Computed values

## amorphous Fe53Co34Zr13
r²SCAN results
remark: a learned potential made the glass
density: 7.869 g/cm³
mean coordination: 12.6
mean bond length: 2.644 Å
formation energy: 0.00932 eV/atom

## a-Fe₆₀Co₃₀P₁₀
r²SCAN results
remark: a learned potential made the glass
density: 7.717 g/cm³
mean coordination: 12.5
mean bond length: 2.553 Å
formation energy: -0.0293 eV/atom

## amorphous 59.7ZrO₂·35.6TiO₂·4.7La₂O₃
r2SCAN+rVV10 results
remark: a learned potential made the glass
density: 5.073 g/cm³
Young's modulus: 124 GPa
mean coordination of the cations: 6.33
mean bond length: 2.115 Å
formation energy: -3.57 eV/atom

## a-Ge₇Sb₁₈Te₂₅Se₅₀
r2SCAN+rVV10 results
remark: a learned potential made the glass
density: 5.074 g/cm³
Young's modulus: 18.1 GPa
mean coordination: 2.43
mean bond length: 2.603 Å
formation energy: -0.0873 eV/atom

## amorphous 56ZnO·44SnO₂
r2SCAN+rVV10 results
remark: a learned potential made the glass
density: 6.145 g/cm³
Young's modulus: 110 GPa
mean coordination of the cations: 4.98
mean bond length: 2.031 Å
formation energy: -1.67 eV/atom

## a-As₂₉Te₁₄.₂S₅₆.₈
a learned potential results
density: 3.415 g/cm³
number density: 35.42 atoms/nm³
mean coordination: 2.313

## amorphous Fe64B23Mo13
r²SCAN results
remark: a learned potential made the glass
density: 7.719 g/cm³
mean coordination: 12.2
mean bond length: 2.503 Å
formation energy: 0.0594 eV/atom

## amorphous Fe78B16Cr6
r²SCAN results
remark: a learned potential made the glass
density: 7.339 g/cm³
mean coordination: 12.3
mean bond length: 2.507 Å
formation energy: 0.0856 eV/atom

## amorphous 71ZrO₂·29Nb₂O₅
r2SCAN+rVV10 results
remark: a learned potential made the glass
density: 5.158 g/cm³
Young's modulus: 119 GPa
mean coordination of the cations: 6.34
mean bond length: 2.073 Å
formation energy: -3.28 eV/atom

## amorphous Zr71Ta19Cu10
r²SCAN results
remark: a learned potential made the glass
density: 8.252 g/cm³
mean coordination: 12.3
mean bond length: 3.115 Å
formation energy: 0.118 eV/atom

## a-Sb₃₃Se₂₈S₃₉
r2SCAN+rVV10 results
remark: a learned potential made the glass
density: 4.394 g/cm³
Young's modulus: 20.5 GPa
mean bond length: 2.522 Å
formation energy: -0.133 eV/atom

## amorphous 58ZrO₂·31HfO₂·11TiO₂
r2SCAN+rVV10 results
remark: a learned potential made the glass
density: 6.575 g/cm³
Young's modulus: 146 GPa
mean coordination of the cations: 6.51
mean bond length: 2.108 Å
formation energy: -3.64 eV/atom

## a-Ga₁₅Ge₂₀Si₂₀S₄₅
a learned potential results
density: 2.980 g/cm³
number density: 39.86 atoms/nm³
mean coordination: 3.183

## a-Mo₅₀Ni₂₅P₂₅
r²SCAN results
remark: a learned potential made the glass
density: 8.598 g/cm³
mean coordination: 11.8
mean bond length: 2.669 Å
formation energy: -0.214 eV/atom

## a-Si₀.₈Mg₀.₂O₁.₄N₀.₂₆₇
r2SCAN+rVV10 results
remark: a learned potential made the glass
density: 2.611 g/cm³
Young's modulus: 104 GPa
mean coordination of the cations: 4.12
mean bond length: 1.737 Å
formation energy: -2.62 eV/atom

## amorphous 10PbO·90TeO₂
r2SCAN+rVV10 results
remark: a learned potential made the glass
density: 5.841 g/cm³
Young's modulus: 42.0 GPa
mean coordination of the cations: 4.27
mean bond length: 2.061 Å
formation energy: -1.11 eV/atom

## a-Ge₁₇Sb₂₃Se₄₀S₂₀
r2SCAN+rVV10 results
remark: a learned potential made the glass
density: 4.439 g/cm³
Young's modulus: 19.3 GPa
mean coordination: 2.63
mean bond length: 2.485 Å
formation energy: -0.197 eV/atom

## a-Ge₅As₁₂Te₈₃
r2SCAN+rVV10 results
remark: a learned potential made the glass
density: 5.603 g/cm³
Young's modulus: 19.3 GPa
mean coordination: 2.43
mean bond length: 2.766 Å
formation energy: 0.114 eV/atom

## amorphous 66.3HfO₂·28.4SiO₂·5.3Ta₂O₅
r2SCAN+rVV10 results
remark: a learned potential made the glass
density: 7.163 g/cm³
Young's modulus: 115 GPa
mean coordination of the cations: 5.56
mean bond length: 1.993 Å
formation energy: -3.41 eV/atom

## amorphous 69.8GeO₂·18.3Ta₂O₅·5.9ZrO₂·5.9TeO₂
r2SCAN+rVV10 results
remark: a learned potential made the glass
density: 5.327 g/cm³
Young's modulus: 65.1 GPa
mean coordination of the cations: 4.70
mean bond length: 1.857 Å
formation energy: -2.22 eV/atom

## a-Si₀.₄₇Ta₀.₃₈Y₀.₁₅O₁.₀₅₇N₀.₇₀₅
a learned potential results
density: 5.348 g/cm³
number density: 72.88 atoms/nm³
mean coordination of the cations: 4.857

## amorphous 70.1TiO₂·29.9Bi₂O₃
r2SCAN+rVV10 results
remark: a learned potential made the glass
density: 6.445 g/cm³
Young's modulus: 78.4 GPa
mean coordination of the cations: 5.59
mean bond length: 2.127 Å
formation energy: -2.50 eV/atom

## amorphous 81ZnO·15.5Al₂O₃·3.6In₂O₃
r2SCAN+rVV10 results
remark: a learned potential made the glass
density: 4.878 g/cm³
Young's modulus: 96.8 GPa
mean coordination of the cations: 4.25
mean bond length: 1.945 Å
formation energy: -2.05 eV/atom

## a-As₄₀Se₆₀
r2SCAN+rVV10 results
remark: a learned potential made the glass
density: 4.395 g/cm³
Young's modulus: 15.1 GPa
mean coordination: 2.40
mean bond length: 2.427 Å
formation energy: -0.0329 eV/atom